Computed values

crystal  symmetry  system  functional  remark  result
α-cristobalite SiO2(101) with 4.9 single silanols per nm²  -  reaction In-O-H* + InMe3 → In-O-InMe2* + CH4 (next cycle's ligand exchange; following O-H* + InMe3 → O-InMe2* + CH4 and then O-InMe2* + H2O → O-InMe(OH)* + CH4 and then O-InMe(OH)* + H2O → O-In(OH)2* + CH4; the grafted In is bonded to one O and one OH of the surface), 1.63 nm² cell  HSE06-D3(BJ)//r2SCAN+rVV10  the reference surface relaxed to a lower form; the starting fragment isn't quite the equation's  calculated electronic gap of the thin slab model with its surface states prior to the reaction step 6.40 eV; E_HOMO (slab, vs. vacuum, before reaction) -8.60 eV; energy of the slab's lowest unoccupied state relative to the vacuum level before reaction -2.21 eV; calculated band gap Eg of the thin slab with surface states at the transition-state geometry 4.25 eV
amorphous multicomponent oxide with In, Ga and Zn cations in a mole ratio of 2:3:1  -  In atom (neighbours O at 2.04, 2.09, 2.09 and 2.20 Å; H at 2.08 Å; nearest metal In at 3.16 Å; 2.08 Å from the defect) at an O vacancy holding one H (charge 0; as H on metal; the missing O was bonded to 3 In; nearest metals In at 2.0 Å, In at 2.1 Å, Ga at 2.4 Å, In at 2.6 Å and Ga at 3.1 Å)  LAK on r2SCAN geometries  not checked against measurements; a learned potential made the glass; it may ionize in a larger cell; the isotropic part lacks core polarization; this form is never the stable one in HSE06  ¹¹⁵In hyperfine tensor average (Axx + Ayy + Azz)/3 74.3 MHz; smallest-magnitude eigenvalue of the In-115 hyperfine matrix 69.8 MHz; intermediate-magnitude principal value of the ¹¹⁵In hyperfine tensor 70.9 MHz; A_max(¹¹⁵In) (hyperfine principal value of largest magnitude) 82.0 MHz
amorphous In-Zn oxide (In:Zn = 1:5)  -  Zn atom (neighbours O at 1.95, 1.95 and 2.02 Å; H at 1.68 Å; nearest metal Zn at 3.02 Å; 1.68 Å from the defect) at an O vacancy holding two H (charge 0; as two H on metals; the missing O was bonded to 2 In and 2 Zn; nearest metals Zn at 1.9 Å, In at 2.2 Å, In at 2.5 Å, Zn at 2.7 Å and Zn at 3.6 Å)  r2SCAN ΔSCF  not checked against measurements; a learned potential made the glass  XPS chemical shift ΔEb of the Zn 2p level relative to its mean in the defect-free film 0.10 eV
wurtzite GaN  P6_3mc  Si_Ga-N_i complex, charge +1, spin 1/2, about Cs symmetry, nucleus: N with 1 N at 1.35 Å and 2 Ga at 1.90 Å, part of the defect and with the most spin  r2SCAN on HSE06 geometries  in a test radical the isotropic part was over 25% off the all-electron value  isotropic hyperfine parameter A_iso of ¹⁴N 50.3 MHz; axial part b of the ¹⁴N hyperfine interaction (A∥ = a_iso + 2b) 35.5 MHz